Computed values

CoLaN3 (P4bm, #100)
functional: r²SCAN
remark: the magnetic order is undecided
magnetic moment per atom: 0.0 μ_B/atom

InAl3P4 (P-43m)
functional: HSE06
magnetic moment per atom: 0.0 μ_B/atom

rock-salt YS (Fm-3m)
functional: r2SCAN+rVV10
magnetic moment per atom: 0.0 μ_B/atom

SnTe2 (P-3m1, #164)
functional: optB86b-vdW
magnetic moment per atom: 0.0 μ_B/atom

Y4TeSe3 (P63/mmc)
functional: r²SCAN
magnetic moment per atom: 0.0 μ_B/atom

Mn3Si2V3 (R32, #155)
functional: r²SCAN
magnetic moment per atom: 0.3 μ_B/atom

Ag3Cs2P2Rb (R-3m, #166)
functional: r2SCAN+rVV10
magnetic moment per atom: 0.0 μ_B/atom

Ca3LiN5Si2 (C2/c, #15)
functional: r²SCAN
magnetic moment per atom: 0.0 μ_B/atom

Ga12MnY4 (Im-3m, #229)
functional: r²SCAN
remark: the magnetic order is undecided
magnetic moment per atom: 0.1 μ_B/atom

SSb (P-3m1, #164)
functional: optB86b-vdW
magnetic moment per atom: 0.0 μ_B/atom

Pd3Te4 (C2/m, #12)
functional: r2SCAN+rVV10
magnetic moment per atom: 0.0 μ_B/atom

BaLi10Mg2 (Fmmm, #69)
functional: r²SCAN
magnetic moment per atom: 0.0 μ_B/atom